Calculated properties

r²SCAN predicts that Ca5Ag3 [P63/mcm] has a product of resistivity and electron mean free path along the least favourable axis of 25.5 ×10⁻¹⁶ Ω m².